1. PtOF$_{2}$, Se at the F position (2-fold site) in a sheet, 1 in every 16 substituted: DFT (PBEsol) net spin moment of the cell 0.999 μB, largest spin moment on one atom 0.408 μB
2. ZrTeS$_{4}$, Nb at the Te position in a sheet, 1 in every 6 substituted: HLE16 net spin moment of the cell 1 μB, largest spin moment on one atom 0.899 μB
3. rhombohedral CaNi$_{2}$P$_{2}$O$_{8}$ [R$\bar{3}$], neutral O vacancy (3-fold site), cell size N$_{atoms}$ = 52: r2SCAN+rVV10 net spin moment of the cell 0.000 μB, largest spin moment on one atom 1.700 μB
4. hexagonal AlB$_{2}$ [P6/mmm], Cr at the Al position, 12.5% Cr-doped: PBEsol+SOC (remark: doubtful) net spin moment of the cell 1.244 μB, largest spin moment on one atom 1.096 μB